Simulation summary

Pd2Al3 (P-3m1, #164), oxygen interstitial defect by RPBE (remark: not checked against measurements) -> formation energy above that of the most favorable O site, at the Pd-rich extreme where the formation energy of a native defect falls to zero 0.42 eV, formation energy above that of the most favorable O site, at the Al-rich extreme where the formation energy of a native defect falls to zero 1.30 eV, defect formation energy relative to the lowest-energy O site, with chemical potentials halfway between their extremes 0.86 eV